Simulation summary

Within r2SCAN-L, rhombohedral Sn₃TeSe₅ (R3) is found to have a hole mass (harmonic mean over directions) of 0.769 m_e.
trigonal Zn₄Cd₂S₅Te (P3) (-4.5% biaxial strain in the (0001) plane) was studied in GGA-PBEsol, where its hole mass (harmonic mean over directions) equals 0.343 m_e, its energy relative to the unstrained cell equals 38.61 meV/atom and its mean in-plane stress, positive in tension equals -6.165 GPa.
monoclinic Si₂H₆Zn (P2₁/c) was studied in rVV10, where its hole mass (harmonic mean over directions) equals 1.418 m_e.
Within r²SCAN, orthorhombic Ti₂PbBaO₆ (Amm2) (remark: doubtful) is found to have a hole mass (harmonic mean over directions) of 1.276 m_e.
ScAsO4 (P21/c) was studied in TASK, where its hole mass (harmonic mean over directions) equals 2.073 m_e.
cubic Kr (Fm-3m) was studied in LDA+SOC (remark: doubtful), where its hole mass (harmonic mean over directions) equals 2.436 m_e.
Within r²SCAN, rhombohedral Zn₆S₅Te (R3) is found to have a hole mass (harmonic mean over directions) of 0.483 m_e.
RbAlSe2O8 (P-3m1) (at 8 GPa) was studied in PBEsol+D3 (remark: doubtful), where its hole mass (harmonic mean over directions) equals 2.399 m_e.